First-principles data

Formula  Symmetry  Method  Shear modulus of elasticity [GPa]  Elastic modulus [GPa]
InSn3Sb  P2_1/m  r²SCAN+rVV10  10  29
Sn7W8TcO32  C2  r2SCAN  42  104
PbCrO(BO3)  Pnma  r²SCAN+rVV10  50  127
Sm3ErO6  Ia-3  r2SCAN  60  159